{"compound": "the reaction CH2CO* → CH2C* + O* on Ir(100)", "method": "harmonic transition-state theory on optB88-vdW//rev-vdW-DF2", "remark": "the same calculation in rev-vdW-DF2 missed its lab check on barriers", "log10 of the forward rate constant in s⁻¹ at 200 °C": 5.2, "log10 of the forward rate constant in s⁻¹ at 300 °C": 6.6, "log10 of the forward rate constant in s⁻¹ at 400 °C": 7.6, "log10 kb (s⁻¹ per site, unit coverages) at 300 °C": 7.4, "log10 of the reactive sticking probability at 300 °C": 0.0}
{"compound": "the reaction AlH3(N(CH3)3)* → AlH3* + N(CH3)3* on Al/Rh-terminated RhAl(110) precovered with 5.9 Cl per nm²", "system": "1.01 nm² cell", "method": "harmonic transition-state theory on r2SCAN+rVV10//rev-vdW-DF2", "remark": "the same calculation in rev-vdW-DF2 missed its lab check on clean surfaces' barriers; the layer rearranges into a higher form than its reference, and a lower one may exist; the barrier may be too high, as the path starts above the reactants' lowest state; only an estimate, as no saddle converged; may be too fast, as any rise to the separated fragments isn't counted", "log10 of the forward rate constant in s⁻¹ at 200 °C": 1.5, "log10 of the forward rate constant in s⁻¹ at 300 °C": 3.7, "log10 of the forward rate constant in s⁻¹ at 400 °C": 5.2}
{"compound": "Rh(c-CCHCHCHCH)(CO)2* → Rh(CO)2* + c-CCHCHCHCH* on Rh(211)", "method": "harmonic transition-state theory on optB88-vdW//rev-vdW-DF2", "remark": "the same calculation in rev-vdW-DF2 missed its lab check on barriers; an adsorbate's ring lies on the surface, and has nearly left its metal; the saddle has no imaginary mode on a rigid slab; the barrier may be too low, as DFT didn't follow the whole path", "log10 of the forward rate constant in s⁻¹ at 200 °C": 4.5, "log10 of the forward rate constant in s⁻¹ at 300 °C": 5.9, "log10 of the forward rate constant in s⁻¹ at 400 °C": 7.0}
{"compound": "reaction Al(CH3CH(CH2)CH3)(N(CH3)2)* → Al(CH3CH(CH2)CH3)* + N(CH3)2* on Al-terminated D023-ZrAl3(110)", "method": "harmonic transition-state theory on RPBE//rev-vdW-DF2", "log10 of the forward rate constant in s⁻¹ at 200 °C": 7.4, "log10 of the forward rate constant in s⁻¹ at 300 °C": 8.5, "log10 of the forward rate constant in s⁻¹ at 400 °C": 9.2, "log10 kb (s⁻¹ per site, unit coverages) at 300 °C": 6.3}
{"compound": "reaction SiCl4* → SiCl3* + Cl* on Si-terminated IrSi(011) (axes b < a < c) precovered with 7.6 Cl per nm²", "system": "slab area 1.57 × 10⁻¹⁴ cm² per cell", "method": "harmonic transition-state theory on rev-vdW-DF2", "remark": "this method missed its lab check on clean surfaces' barriers; the barrier may be too high, as the path starts above the reactants' lowest state; the layer rearranges into a higher form than its reference, and a lower one may exist; may be too fast, as any rise to the separated fragments isn't counted", "log10 of the forward rate constant in s⁻¹ at 200 °C": -15.1, "log10 of the forward rate constant in s⁻¹ at 300 °C": -10.4, "log10 of the forward rate constant in s⁻¹ at 400 °C": -7.1, "log10 of the reactive uptake coefficient at 300 °C, excluding site blocking by the layer": -23.6}
{"compound": "SiH3Cl* → SiH2Cl* + H* on Si-precovered Co/Si-terminated CoSi(100) (13.7 Si/nm²)", "system": "slab area 1.17 × 10⁻¹⁴ cm² per cell", "method": "harmonic transition-state theory on optB88-vdW//rev-vdW-DF2", "remark": "the same calculation in rev-vdW-DF2 missed its lab check on clean surfaces' barriers", "log10 of the forward rate constant in s⁻¹ at 200 °C": 4.9, "log10 of the forward rate constant in s⁻¹ at 300 °C": 6.0, "log10 of the forward rate constant in s⁻¹ at 400 °C": 6.7, "log10 kb (s⁻¹ per site, unit coverages) at 300 °C": -1.6, "log10 of the reactive sticking probability at 300 °C": -5.4}
{"compound": "reaction HfHCp(NH)* → HfCp(NH)* + H* on Hf/N-terminated HfN(100)", "method": "harmonic transition-state theory on optB88-vdW//rev-vdW-DF2", "remark": "the same calculation in rev-vdW-DF2 missed its lab check on barriers", "log10 of the forward rate constant in s⁻¹ at 200 °C": 1.6, "log10 of the forward rate constant in s⁻¹ at 300 °C": 3.6, "log10 of the forward rate constant in s⁻¹ at 400 °C": 5.1, "log10 kb (s⁻¹ per site, unit coverages) at 300 °C": 9.0}
{"compound": "the reaction HCHO* → CH2* + O* on Mo(110) precovered with 4.5 N(CH3)2 per nm²", "system": "1.12 nm² cell", "method": "harmonic transition-state theory on optB88-vdW//rev-vdW-DF2", "remark": "the same calculation in rev-vdW-DF2 missed its lab check on clean surfaces' barriers; the layer rearranges into a higher form than its reference, and a lower one may exist", "log10 of the forward rate constant in s⁻¹ at 200 °C": 5.7, "log10 of the forward rate constant in s⁻¹ at 300 °C": 7.0, "log10 of the forward rate constant in s⁻¹ at 400 °C": 7.9, "log10 kb (s⁻¹ per site, unit coverages) at 300 °C": -7.7}
{"compound": "the reaction CH3C(CH2)NC(CH2)NC(CH3)CH3* → CH3C(CH2)NC(CH2)NC(CH2)CH3* + H* on Al/Cu-terminated η2-CuAl(001) (axes b < c < a)", "method": "harmonic transition-state theory on optB88-vdW//rev-vdW-DF2", "remark": "the same calculation in rev-vdW-DF2 missed its lab check on barriers", "log10 of the forward rate constant in s⁻¹ at 200 °C": 3.9, "log10 of the forward rate constant in s⁻¹ at 300 °C": 5.6, "log10 of the forward rate constant in s⁻¹ at 400 °C": 6.9, "log10 kb (s⁻¹ per site, unit coverages) at 300 °C": 4.2}
{"compound": "SiH3N(CH3)2* dissociation to N(CH3)2* and SiH3* on the Si-terminated NbSi2(10-12) surface at a precoverage of 16.9 Nb nm⁻²", "system": "slab area 1.53 × 10⁻¹⁴ cm² per cell", "method": "harmonic transition-state theory on RPBE//rev-vdW-DF2", "remark": "the surface itself rearranges; the layer rearranges into a lower form than its reference; an adsorbed state may be short-lived; it may split as it lands; counts from the reactant's rearranged layer; the layer is metastable; only an estimate, as no saddle converged; may be too fast, as any rise to the separated fragments isn't counted", "log10 of the forward rate constant in s⁻¹ at 200 °C": 8.6, "log10 of the forward rate constant in s⁻¹ at 300 °C": 9.3, "log10 of the forward rate constant in s⁻¹ at 400 °C": 9.8}
{"compound": "reaction Al(EtCp)I* → AlI* + (EtCp)* on Al/Co-terminated CoAl(110)", "method": "harmonic transition-state theory on RPBE//rev-vdW-DF2", "remark": "an adsorbate's ring lies on the surface, and has nearly left its metal", "log10 of the forward rate constant in s⁻¹ at 200 °C": 9.5, "log10 of the forward rate constant in s⁻¹ at 300 °C": 10.1, "log10 of the forward rate constant in s⁻¹ at 400 °C": 10.5}
{"compound": "reaction Zn(iPr-amd)(C2H5)* → Zn(iPr-amd)* + C2H5* on Co(0001)", "system": "iPr-amd: N,N'-diisopropylacetamidinate", "method": "harmonic transition-state theory on r2SCAN+rVV10//rev-vdW-DF2", "remark": "the same calculation in rev-vdW-DF2 missed its lab check on barriers", "log10 of the forward rate constant in s⁻¹ at 200 °C": 8.0, "log10 of the forward rate constant in s⁻¹ at 300 °C": 8.7, "log10 of the forward rate constant in s⁻¹ at 400 °C": 9.2, "log10 kb (s⁻¹ per site, unit coverages) at 300 °C": 5.7, "log10 of the reactive sticking probability at 300 °C": 0.0}
{"compound": "the reaction Al(C2H5)(dmap)* → Al(dmap)* + C2H5* on Al-terminated Ni2Al3(10-11)", "system": "dmap: 1-dimethylamino-2-propoxide", "method": "harmonic transition-state theory on optB88-vdW//rev-vdW-DF2", "remark": "the same calculation in rev-vdW-DF2 missed its lab check on barriers", "log10 of the forward rate constant in s⁻¹ at 200 °C": 4.1, "log10 of the forward rate constant in s⁻¹ at 300 °C": 5.6, "log10 of the forward rate constant in s⁻¹ at 400 °C": 6.6, "log10 kb (s⁻¹ per site, unit coverages) at 300 °C": 4.6}
{"compound": "Cl–H bond cleavage (HCl* → Cl* + H*) on the F-covered (12.1 atoms/nm²) Si termination of tetragonal WSi2(112)", "system": "slab area 1.24 × 10⁻¹⁴ cm² per cell", "method": "harmonic transition-state theory on RPBE//rev-vdW-DF2", "remark": "the surface itself rearranges; the layer has a lower arrangement that the search missed; the layer rearranges into a higher form than its reference, and a lower one may exist; the search may have missed a lower arrangement of the layer; may include a further rebuilding of the surface; the saddle is mainly another motion than the bond's breaking", "log10 of the forward rate constant in s⁻¹ at 200 °C": -1.1, "log10 of the forward rate constant in s⁻¹ at 300 °C": 1.2, "log10 of the forward rate constant in s⁻¹ at 400 °C": 2.8}
{"compound": "dissociation of adsorbed Al(CH3CH(CH2)CH3)(Cp) into adsorbed Al(CH3CH(CH2)CH3) and adsorbed Cp on the Al/Ir-terminated IrAl(110) surface", "method": "harmonic transition-state theory on RPBE//rev-vdW-DF2", "remark": "an adsorbate's ring lies on the surface, and has nearly left its metal; the saddle is mainly another motion than the bond's breaking", "log10 of the forward rate constant in s⁻¹ at 200 °C": 5.7, "log10 of the forward rate constant in s⁻¹ at 300 °C": 7.1, "log10 of the forward rate constant in s⁻¹ at 400 °C": 8.1}
{"compound": "reaction Ni(CH2CHCH2)(Cp)* → Ni(CH2CHCH)(Cp)* + H* on Ni/Si-terminated NiSi(111) precovered with 1.9 (Cp) per nm²", "system": "slab area 1.54 × 10⁻¹⁴ cm² per cell", "method": "harmonic transition-state theory on RPBE//rev-vdW-DF2", "remark": "may be too fast, as any rise to the separated fragments isn't counted", "log10 of the forward rate constant in s⁻¹ at 200 °C": 4.5, "log10 of the forward rate constant in s⁻¹ at 300 °C": 6.0, "log10 of the forward rate constant in s⁻¹ at 400 °C": 7.1, "log10 of the reactive uptake coefficient at 300 °C, excluding site blocking by the layer": -11.4}
{"compound": "SiH3N(CH3)2(ads) → SiH2N(CH3)2(ads) + H(ads) on Si-terminated CoSi2(111), iPr-amd-precovered at 1.3 nm⁻²", "system": "1.49 nm² cell, iPr-amd: N,N'-diisopropylacetamidinate", "method": "harmonic transition-state theory on r2SCAN+rVV10//rev-vdW-DF2", "remark": "the same calculation in rev-vdW-DF2 missed its lab check on clean surfaces' barriers; it may split as it lands; may be too fast, as any rise to the separated fragments isn't counted", "log10 of the forward rate constant in s⁻¹ at 200 °C": 8.4, "log10 of the forward rate constant in s⁻¹ at 300 °C": 9.1, "log10 of the forward rate constant in s⁻¹ at 400 °C": 9.6}
{"compound": "MoCl4* + H* → MoCl3* + HCl* on Si-terminated tetragonal MoSi2(112) at a precoverage of 7.3 H/nm²", "system": "slab area 1.24 × 10⁻¹⁴ cm² per cell", "method": "harmonic transition-state theory on rev-vdW-DF2", "remark": "this method missed its lab check on clean surfaces' barriers; the barrier may be too high, as the path starts above the reactants' lowest state; the surface itself rearranges; the layer rearranges into a higher form than its reference, and a lower one may exist; the barrier may be too low, as DFT didn't follow the whole path; only an estimate, as no saddle converged; may be too fast, as any rise to the separated fragments isn't counted", "log10 k_fwd (s⁻¹ per site, unit coverages) at 200 °C": -2.0, "log10 k_fwd (s⁻¹ per site, unit coverages) at 300 °C": 0.8, "log10 k_fwd (s⁻¹ per site, unit coverages) at 400 °C": 2.7}
{"compound": "reaction AlH(CH3)2* → Al(CH3)2* + H* on Al-terminated RuAl(100) precovered with 1.9 dmbd per nm²", "system": "1.61 nm² cell, dmbd: 2,3-dimethylbutadiene", "method": "harmonic transition-state theory on RPBE//rev-vdW-DF2", "log10 of the forward rate constant in s⁻¹ at 200 °C": 0.2, "log10 of the forward rate constant in s⁻¹ at 300 °C": 2.6, "log10 of the forward rate constant in s⁻¹ at 400 °C": 4.2, "log10 of the reactive uptake coefficient at 300 °C, excluding site blocking by the layer": -10.9}
{"compound": "acac dissociation from adsorbed Al(C2H5)2(acac) on Al-terminated NiAl(100)", "system": "acac: acetylacetonate", "method": "harmonic transition-state theory on optB88-vdW//rev-vdW-DF2", "remark": "the same calculation in rev-vdW-DF2 missed its lab check on barriers; only an estimate, as no saddle converged", "log10 of the forward rate constant in s⁻¹ at 200 °C": 3.0, "log10 of the forward rate constant in s⁻¹ at 300 °C": 5.0, "log10 of the forward rate constant in s⁻¹ at 400 °C": 6.4, "log10 kb (s⁻¹ per site, unit coverages) at 300 °C": 5.7, "log10 of the reactive sticking probability at 300 °C": 0.0}
{"compound": "the reaction HCOOH* → CHOH* + O* on Ru(10-15) precovered with 0.6 cymene per nm²", "system": "1.69 nm² cell, cymene: p-cymene", "method": "harmonic transition-state theory on optB88-vdW//rev-vdW-DF2", "remark": "the same calculation in rev-vdW-DF2 missed its lab check on clean surfaces' barriers; an adsorbed state may be short-lived; the barrier may be far too high, as the path may not begin at the reactant's lowest pose; the search may have missed a lower arrangement of the layer", "log10 of the forward rate constant in s⁻¹ at 200 °C": 4.1, "log10 of the forward rate constant in s⁻¹ at 300 °C": 5.7, "log10 of the forward rate constant in s⁻¹ at 400 °C": 6.8}
{"compound": "MoF* → Mo* + F* step on Si-terminated Mo3Si(110) carrying a preadsorbed fluorine density of 5.9 per nm²", "system": "slab area 1.35 × 10⁻¹⁴ cm² per cell", "method": "harmonic transition-state theory on RPBE//rev-vdW-DF2", "remark": "the layer rearranges into a higher form than its reference, and a lower one may exist; the barrier may be too high, as the path starts above the reactants' lowest state; may be too fast, as any rise to the separated fragments isn't counted", "log10 of the forward rate constant in s⁻¹ at 200 °C": -1.9, "log10 of the forward rate constant in s⁻¹ at 300 °C": 0.5, "log10 of the forward rate constant in s⁻¹ at 400 °C": 2.3}
{"compound": "the reaction SiH2Cl* → SiH2* + Cl* on Sc/Si-terminated ScSi(010) (axes c < a < b)", "method": "harmonic transition-state theory on rev-vdW-DF2", "remark": "this method missed its lab check on barriers", "log10 of the forward rate constant in s⁻¹ at 200 °C": 12.4, "log10 of the forward rate constant in s⁻¹ at 300 °C": 12.4, "log10 of the forward rate constant in s⁻¹ at 400 °C": 12.4, "log10 kb (s⁻¹ per site, unit coverages) at 300 °C": 2.6}
{"compound": "the reaction HCHO* → HCO* + H* on Si-terminated Mo5Si3(110)", "method": "harmonic transition-state theory on rev-vdW-DF2", "remark": "this method missed its lab check on barriers", "log10 of the forward rate constant in s⁻¹ at 200 °C": 5.1, "log10 of the forward rate constant in s⁻¹ at 300 °C": 6.6, "log10 of the forward rate constant in s⁻¹ at 400 °C": 7.6, "log10 kb (s⁻¹ per site, unit coverages) at 300 °C": 7.2, "log10 of the reactive sticking probability at 300 °C": 0.0}